Computed values

Mg4HfGeO8 (F-43m) | revTPSS | enthalpy of formation: -2.72 eV atom⁻¹
HgSbP (Cm), +0.8% uniaxial strain along [010] | DFT-r2SCAN | DOS near E_F (about ±0.2 eV): 0.093 states/eV per atom